Computed values

HfO2 in the antipolar Pbca structure with a cation-site Zr doping level of 50%, stress-free, one quasi-random Hf16Zr16O64 cell / r²SCAN+rVV10 / mean Bader charge of Zr 2.69 e / mean Bader charge of Hf 2.73 e / mean Bader charge of O -1.36 e
Pca2₁ ZrO2, clamped to the polar phase's (111) plane at -1% biaxial strain, in its own lowest orientation / r²SCAN+rVV10 / mean Bader charge of Zr 2.69 e / mean Bader charge of O -1.34 e
N-substituted t-phase ZrO2 (space group P42/nmc), 3.12% of anion sites N, 1.56% of O sites vacant for charge compensation, clamped to the polar phase's (001) plane at -2% biaxial strain, in its own lowest orientation, Zr32O61N2 cell / r²SCAN+rVV10 / mean Bader charge of Zr 2.68 e / mean Bader charge of O -1.35 e / mean Bader charge of N -1.74 e
AFE Pbca ZrO2 containing substitutional N (6.25% of anion sites) and compensating O vacancies (3.12% of O sites), stress-free, Zr32O58N4 cell / r²SCAN+rVV10 / mean Bader charge of Zr 2.66 e / mean Bader charge of O -1.35 e / mean Bader charge of N -1.73 e
non-polar orthorhombic (Pbcn) HfO2 with Zr on 25% of the cation sites, with the dopants filling adjacent cation planes in turn, normal to the polar phase's c axis, stress-free, Hf24Zr8O64 cell / r²SCAN+rVV10 / mean Bader charge of Zr 2.71 e / mean Bader charge of Hf 2.74 e / mean Bader charge of O -1.37 e